According to r2SCAN+rVV10, BiRhCl6 (space group R-3) has a bulk modulus B0 of 41 GPa. At the r²SCAN level, Ti6PdCd2 (space group #139) (ISPIN = 1) shows a bulk modulus B0 of 119 GPa. According to r²SCAN, LiBrO4 (space group #82) has a bulk modulus B0 of 9 GPa. According to r²SCAN, MnPd2 (space group #71) has a bulk modulus B0 of 151 GPa.